MoNi5 [P-62m, No. 189] by DFT-r2SCAN (remark: the magnetic order is undecided) -> magnetic moment 0.1 μB per atom
Sr3Pb2Bi2Te2S6 [P-3m1] by r2SCAN+rVV10 -> magnetic moment 0.0 μB per atom
Hf15ReO32 [Cm] by DFT-r2SCAN (remark: the magnetic order is undecided) -> magnetic moment 0.1 μB per atom
CuAuF5 [P-1, No. 2] by DFT-r2SCAN -> magnetic moment 0.0 μB per atom
YAg2Al3 [P6/mmm] by DFT-r2SCAN -> magnetic moment 0.0 μB per atom
BaGa2SiSe6 [P1, No. 1] by r2SCAN+rVV10 -> magnetic moment 0.0 μB per atom
NiCd4In7Sn4As16 [I-4, No. 82] by r2SCAN+rVV10 -> magnetic moment 0.0 μB per atom
Sc2ZrOs2Cd [P4/mmm, No. 123] by DFT-r2SCAN -> magnetic moment 0.0 μB per atom
Th2CI3 [C2/m, No. 12] by r2SCAN+D4 (remark: the magnetic order is undecided) -> magnetic moment 0.0 μB per atom
Ag16Cd7AuSi8O32 [P1, No. 1] by DFT-r2SCAN (remark: the magnetic order is undecided) -> magnetic moment 0.0 μB per atom
K16Na16(TeSO2)(TeO3)15 [P1] by DFT-r2SCAN -> magnetic moment 0.0 μB per atom
Mg3Ru2O7 [Cmc2_1, No. 36] by DFT-r2SCAN -> magnetic moment 0.0 μB per atom
Sr2Ag3In [Cm] by DFT-PBEsol -> magnetic moment 0.0 μB per atom
Zr2Cu2Si3 [Cmcm, No. 63] by DFT-r2SCAN -> magnetic moment 0.0 μB per atom
Ti3RuO8 [Immm, No. 71] by r2SCAN+rVV10 -> magnetic moment 0.0 μB per atom
HP-Bi2O3 by r2SCAN+rVV10 -> magnetic moment 0.0 μB per atom
CsCuZrSe3 [Cmcm] by DFT-r2SCAN -> magnetic moment 0.0 μB per atom
CdZn2Te3 [Cc, No. 9] by DFT-HSE06 -> magnetic moment 0.0 μB per atom
cubic SrHfO3 [Pm-3m, No. 221] by DFT-r2SCAN -> magnetic moment 0.0 μB per atom
FeSi2 [Cmce, No. 64] by DFT-PBEsol -> magnetic moment 0.0 μB per atom
Sc3Ir2In3 [P-62m, No. 189] by DFT-r2SCAN -> magnetic moment 0.0 μB per atom
InGa3O6 [P-1] by r2SCAN+rVV10 -> magnetic moment 0.0 μB per atom
Al by r2SCAN+rVV10 -> magnetic moment 0.0 μB per atom
Fe64PtSi63 [Pm-3m, No. 221] by DFT-r2SCAN (remark: the magnetic order is undecided) -> magnetic moment 0.0 μB per atom